When a randomly mixed alloy of ZnTi0.625Ge0.375O3 (R-3, rhombohedral) is calculated with r2SCAN, the formation enthalpy is -2.30 eV per atom.

When a randomly mixed alloy of (Ni0.25Mg0.75)2GeO4 (Fd-3m, cubic) is calculated with r2SCAN+U, the formation enthalpy is -2.39 eV per atom.

When Zr6SiSb2 (P-62m, hexagonal) is calculated with r2SCAN, the formation enthalpy is -0.81 eV per atom.

We ran r2SCAN on a randomly mixed alloy of Bi2O2Te0.5Se0.5 (I4/mmm, tetragonal) (remark: The cell didn't keep the structure that is given, since the atoms of one kind of site moved 0.09 Å together, so its values are those of a distorted form) and found that its formation enthalpy is -0.99 eV per atom.

We ran r2SCAN+rVV10 on KBiHg2Br8 (P-1) and found that its formation enthalpy is -0.84 eV per atom.

When TiSe3 (P21/m, monoclinic) is calculated with r2SCAN+rVV10, the formation enthalpy is -0.97 eV per atom.

We ran r2SCAN on a random alloy of Y1.875Sb0.125O3 (Ia-3) and found that its formation enthalpy is -3.69 eV per atom.

We ran r2SCAN on a randomly mixed alloy of Cu0.25Ag0.75CrSe2 (R3m, rhombohedral) and found that its formation enthalpy is -0.57 eV per atom.

When Ni2Sc2O7 (Fd-3m, cubic) is calculated with r2SCAN, the formation enthalpy is -2.27 eV per atom.

When a randomly mixed alloy of Ge0.75Ag0.25S (Pnma, orthorhombic) is calculated with r2SCAN+rVV10 (remark: The cell didn't keep the structure that is given, since its atoms moved up to 1.5 Å from their sites and it was strained by 4%, so its values are those of a distorted form), the formation enthalpy is -0.20 eV per atom.

We ran r2SCAN on ordered Cd0.2Zn0.8Se (I-4m2, tetragonal) and found that its formation enthalpy is -0.82 eV per atom.

We ran r2SCAN on a randomly mixed alloy of Zr0.875Cr0.125O2 (P21/c, monoclinic) and found that its formation enthalpy is -3.49 eV per atom.

When a random alloy of Gd3Nb0.5Sb0.5O7 (Cmcm) is calculated with r2SCAN (remark: The cell didn't keep the structure that is given, since the atoms of one kind of site moved 0.18 Å together, so its values are those of a distorted form), the formation enthalpy is -3.36 eV per atom.

We ran r2SCAN+U on Sr3Cr2O8 (C2) and found that its formation enthalpy is -2.67 eV per atom.

When a randomly mixed alloy of SnSeTe (Te content 37.5%) (Pnma, orthorhombic) is calculated with r2SCAN+rVV10, the formation enthalpy is -0.39 eV per atom.

When ThTe2Br2 (C2/m, monoclinic) is calculated with r2SCAN+rVV10, the formation enthalpy is -1.43 eV per atom.